First-principles data

monoclinic K3Cd2SbO6 (C2/m), antimony-121 Mössbauer spectra
functional: r²SCAN
δ(Sb) relative to InSb: 7.27 mm/s
e²qQ for Sb: -0.90 mm/s
zz component of the Sb electric-field-gradient tensor in its principal axis system: 2.06 ×10²¹ V/m²
Sb-site field-gradient asymmetry parameter: 0.10

tetragonal AgCu2SbS4 (I-42m), antimony-121 Mössbauer spectra
functional: r²SCAN
δ(Sb) relative to InSb: -0.17 mm/s
e²qQ for Sb: 0.37 mm/s
zz component of the Sb electric-field-gradient tensor in its principal axis system: -0.83 ×10²¹ V/m²
Sb-site field-gradient asymmetry parameter: 0.00

monoclinic Pd8SbTe2 (C2/m), antimony-121 Mössbauer spectra
functional: r²SCAN
δ(Sb) relative to InSb: 0.95 mm/s
e²qQ for Sb: 2.59 mm/s
zz component of the Sb electric-field-gradient tensor in its principal axis system: -5.91 ×10²¹ V/m²
Sb-site field-gradient asymmetry parameter: 0.78

tetragonal AlVSbO6 (P42nm), antimony-121 Mössbauer spectra
functional: r²SCAN
δ(Sb) relative to InSb: 7.95 mm/s
e²qQ for Sb: -1.91 mm/s
zz component of the Sb electric-field-gradient tensor in its principal axis system: 4.35 ×10²¹ V/m²
Sb-site field-gradient asymmetry parameter: 0.38